Simulation summary

## α-cristobalite SiO2(101) with 4.9 Q³ silanols/nm², C atom (in C6H19GaN3; bonded to 3 H and N; C-N 1.48 Å; one of 2 alike) of reacted Ga(NMe2)3 (turned into C6H19GaN3 (with H from the slab, on O)), surface coverage 0.61 nm⁻²
HSE06 ΔSCF on r2SCAN+rVV10 geometries results
remark: its lab check passed, but had no case like this; other products may be lower
C 1s binding energy (referenced to the vacuum level of the adsorbate-free surface, calibrated to one measured line): 291.94 eV

## hydrogen-passivated (2×1) reconstruction of the silicon (001) surface, outside the reaction site, reaction GeH3* + H* → GeH2* + H2(g) (elimination from an adsorbed fragment; the group's H leaves with the other site's H) at neighbouring atoms of two dimers in one row (Si-GeH3 and Si-H), 2.36 nm² slab cell
transition-state theory on rev-vdW-DF2//r2SCAN+rVV10 results
remark: not checked against measurements
log10(k/s⁻¹) at 400 °C: -6.0
log10(k/s⁻¹) at 600 °C: -1.6
log10(k/s⁻¹) at 800 °C: 1.2
log10(k/s⁻¹) at 1000 °C: 3.1